First-principles data

Q: What does PBEsol at r²SCAN's lattice give for Be on Si's site in α-quartz SiO2 (P3221) (charge -2, C2 symmetry)?
A: The average Be–O bond length over 4 bonds to the defect Be is 1.628 Å.